First-principles data

Hf3P (space group Cmcm, #63) by PET-MAD-S 1.6 (machine-learned potential) → frequency of the lowest Γ-point optical mode (negative values denote imaginary frequencies) 87.23 1/cm
Ni4Au3 (space group I4/mmm, #139) by PET-OMat-S (machine-learned potential) → frequency of the lowest Γ-point optical mode (negative values denote imaginary frequencies) 50.68 1/cm